Calculated properties

Ga2AlPAs2 in I-4m2, -3.6% (100) biaxial strain, out-of-plane dimension fixed by GFN1-xTB (tight binding) → strain energy E_s 30.72 meV atom⁻¹, mean in-plane normal stress in the tension-positive convention -6.583 GPa
ordered Ta0.5Nb0.5Co3 in P-6m2, +3.6% axial strain along [1-100] at fixed cross-section by PBEsol (remark: doubtful) → strain energy E_s 18.78 meV atom⁻¹
ordered Ge0.25Si0.75 in Cm, uniaxial strain ε = -2% along [001] by Tersoff (force field) → strain energy E_s 2.458 meV atom⁻¹, uniaxial stress (tension positive) -1.730 GPa
zirconium(IV) selenide (ZrSe2) in P-3m1, uniaxial strain ε = -4.5% along [11-20] by CHGNet 0.3.0+D3(BJ) (machine-learned potential) → strain energy E_s 4.742 meV atom⁻¹, uniaxial stress (tension positive) -1.335 GPa
Mg3Zn2CdO6 in Pm, uniaxial strain ε = -2.4% along [010] by r2SCAN → strain energy E_s 2.747 meV atom⁻¹, uniaxial stress (tension positive) -2.892 GPa
zirconium(IV) oxide (ZrO2) in P4_2/nmc, uniaxial strain ε = +1.2% along [110] by MACE-MPA-0 (machine-learned potential) → strain energy E_s 2.012 meV atom⁻¹, uniaxial stress (tension positive) 4.565 GPa
Ga6P4SbAs in Pm, -3.6% biaxial strain in the (001) plane by PBEsol → strain energy E_s 33.20 meV atom⁻¹, mean in-plane normal stress in the tension-positive convention -7.021 GPa
In2Ga3AlSb6 in Pmm2, under biaxial strain of +2.4% in the (100) plane by PBEsol (remark: doubtful) → strain energy E_s 9.722 meV atom⁻¹
Zn2NCl in P3m1, under biaxial strain of +1% in the (0001) plane by SevenNet-0+D3(BJ) (machine-learned potential) → strain energy E_s 2.025 meV atom⁻¹, mean in-plane normal stress in the tension-positive convention 1.874 GPa
SrCaZr2O6 in I-42m, uniaxial strain ε = -1% along [001] by SevenNet-l3i5 (machine-learned potential) → strain energy E_s 1.392 meV atom⁻¹, uniaxial stress (tension positive) -3.225 GPa
double perovskite Ca2TiSiO6, +4.5% (001) biaxial strain, out-of-plane dimension fixed by r2SCAN → strain energy E_s 57.68 meV atom⁻¹, mean in-plane normal stress in the tension-positive convention 17.95 GPa
ordered Al0.5Ga0.5P in P-4m2, under biaxial strain of -3% in the (001) plane by GFN1-xTB (tight binding) → strain energy E_s 13.60 meV atom⁻¹, mean in-plane normal stress in the tension-positive convention -3.439 GPa
LiInO2 in I41/amd, -2% uniaxial strain along [001] by LDA → strain energy E_s 1.098 meV atom⁻¹, uniaxial stress (tension positive) -1.453 GPa
GeSi2 in P-3m1, +2% biaxial strain in the (0001) plane by Tersoff (force field) → strain energy E_s 10.34 meV atom⁻¹, mean in-plane normal stress in the tension-positive convention 3.861 GPa
Li2TaNbS6 in R3, +2% (0001) biaxial strain, out-of-plane dimension fixed by PET-OMat-S (machine-learned potential) → strain energy E_s 5.396 meV atom⁻¹, mean in-plane normal stress in the tension-positive convention 2.137 GPa
ilmenite-type magnesium metastannate in R-3, uniaxial strain ε = +1.5% along [0001] by rigid-ion Morse (force field) → strain energy E_s 1.519 meV atom⁻¹, uniaxial stress (tension positive) 2.806 GPa